First-principles data

Calculations on rhombohedral Mn$_{2}$AsTe$_{2}$ (space group R$\bar{3}$m) with r²SCAN+rVV10 yield a nearest-neighbour bond length d(Mn–As) of 2.63 angstrom and a nearest-neighbour bond length d(Mn–Te) of 2.70 angstrom. With r²SCAN, we obtain for LiNpTi2O8 (space group C2/m) a zz component of the Ti electric-field-gradient tensor in its principal axis system of -4.69 ×10²¹ V/m², a η of the EFG at Ti of 0.99, a Ti quadrupolar coupling constant C$_{Q}$ (absolute value) of 28.0 MHz and a highest-frequency Ti NQR line of 5.37 MHz. Calculations on tetragonal Mg$_{3}$Rh$_{4}$Al (space group P4/mmm) with r²SCAN yield a nearest-neighbour bond length d(Rh–Al) of 2.58 angstrom and a nearest-neighbour bond length d(Mg–Rh) of 2.66 angstrom. Calculations on C32H34N4O10 (space group P-1) with r²SCAN+rVV10 yield a 2p-projected electron count per C site in the occupied bands of 2.6, an occupied C 2p band center relative to the valence band maximum of -5.68 eV, a 1s-projected electron count per H site in the occupied bands of 0.6, an occupied H 1s band center relative to the valence band maximum of -6.00 eV, a 2p-projected electron count per O site in the occupied bands of 4.6 and an occupied O 2p band center relative to the valence band maximum of -4.57 eV. Calculations on trigonal BaTiTeO$_{6}$ (space group P$\bar{3}$1c) with r²SCAN yield a m$_{h}$* (ab plane) of 3.7 m₀ and a m$_{h}$* along c of 2.9 m₀. Calculations on monoclinic Sc$_{2}$Pt$_{2}$Si (space group C2/c) with r²SCAN yield a total DOS at the Fermi energy calculated with SOC of 0.46 per eV per atom and a cohesive energy with SOC of 5.78 eV per atom. With r²SCAN, we obtain for L12 Co$_{3}$Pt a calculated VBM–CBM gap of 0.00 eV. Calculations on Zr2AuZn (space group P4/mmm) with r²SCAN yield an absorptive part of the interband relative permittivity at 3 eV of 10 and an absorptive part of the interband relative permittivity at 5 eV of 7.9. Calculations on monoclinic ordered K$_{2}$Cd$_{0.5}$Zn$_{0.5}$Ge (space group C2/m) with r²SCAN yield a formation energy of -0.21 eV per atom. With r²SCAN+U+rVV10, we obtain for tetragonal Cs$_{3}$MnBr$_{7}$ (space group P4/mbm) a magnetic moment per atom of 0.27 μ_B/atom. With r²SCAN+rVV10, we obtain for monoclinic RhTe$_{2}$Br (space group C2/m) an E_above_hull of 32 meV atom⁻¹, a cohesive energy E$_{c}$ of 3.52 eV per atom, a mass density of 6.68 g/cm³ and a spin-orbit-corrected formation energy per atom of -0.430 eV per atom. With r²SCAN, we obtain for orthorhombic CaLa$_{2}$Zn$_{8}$ (space group Immm) a mean Bader atomic volume of calcium of 15.1 Å³, a mean Bader atomic volume of lanthanum of 23.6 Å³ and a mean Bader atomic volume of zinc of 21.0 Å³.